Calculated properties

formula; case; functional; remark; ε_∞ along a; electronic dielectric constant ε_∞ along b; high-frequency dielectric constant along c
(Y, P) co-doped rutile TiO2 with 1 Y and 1 P on Ti sites in 8 formula units; lowest arrangement found, stress-free, space group P1, the ideal rutile cell's axes a ≤ b; r2SCAN+rVV10; "not checked against measurements; from finite fields, so perhaps 2-3% low"; 4.90; 5.14; 5.74
perovskite CaTiO3 with 6 Zr for Ti in 8 formula units; one quasi-random cell, stress-free, space group P21, pseudocubic axes a ≤ b ≤ c; DFT (LDA); the same calculation in PBEsol on the r2SCAN+rVV10 structure missed its lab check; 5.01; 4.98; 4.83
perovskite compound LaAlO3; (001) film at +3% biaxial strain, space group Imma, pseudocubic axes a ≤ b; DFT-PBEsol; the same calculation in PBEsol on the r2SCAN+rVV10 structure missed its lab check; 4.82; 4.83; 4.64
perovskite compound BaZrO3; (110) film at 0% biaxial strain, space group C2/c, pseudocubic axes a ≤ b; PBEsol on r2SCAN+rVV10 geometries; "this method missed its lab check; its symmetry isn't settled"; 4.93; 4.94; 4.93
(Y, Ta) co-doped rutile TiO2 with 1 Y and 1 Ta on Ti sites in 8 formula units; lowest arrangement found, stress-free, space group Cm, the ideal rutile cell's axes a ≤ b; DFT (LDA); the same calculation in PBEsol on the r2SCAN+rVV10 structure missed its lab check; 6.35; 6.35; 7.36
TiO2 (anatase, 8 f.u.) with Ti partially replaced by 1 Y and 1 Sb; lowest arrangement found, stress-free, space group P1, the ideal anatase cell's axes a ≤ b; DFT-PBEsol; the same calculation in PBEsol on the r2SCAN+rVV10 structure missed its lab check; 5.70; 5.77; 5.30
perovskite CaZrO3; (110) film at 0% biaxial strain, space group P-1, pseudocubic axes a ≤ b; DFT-PBEsol; the same calculation in PBEsol on the r2SCAN+rVV10 structure missed its lab check; 4.63; 4.71; 4.71
rutile-type TiO2 with 1 Sc on the Ti sublattice and 1 F on the O sublattice per 8-formula-unit cell; lowest arrangement found, stress-free, space group Imm2, the ideal rutile cell's axes a ≤ b; PBEsol on r2SCAN+rVV10 geometries; this method missed its lab check; 6.55; 6.55; 7.56